DFT results

Na2Cu4S3 (space group C2/m) by r²SCAN => 11 component of the elastic stiffness tensor in Voigt notation 69.1 GPa, 12 component of the elastic stiffness tensor in Voigt notation 39.2 GPa, 13 component of the elastic stiffness tensor in Voigt notation 40.9 GPa, 22 component of the elastic stiffness tensor in Voigt notation 125 GPa, 23 component of the elastic stiffness tensor in Voigt notation 32.3 GPa, 33 component of the elastic stiffness tensor in Voigt notation 94.2 GPa
Ho2SiO4S (space group Pbcm) by HSE06 (remark: 4f levels left out) => theoretical bandgap energy 3.8 eV